Simulation summary

Compound; Space group; Theory; Remark; Highest zone-center phonon [cm⁻¹]
V₂Mo₂O₁₁; No. 1; r²SCANh; without LO-TO splitting; 1100
PbZrO₃ (lead zirconate); No. 38; r²SCANh; without LO-TO splitting; 563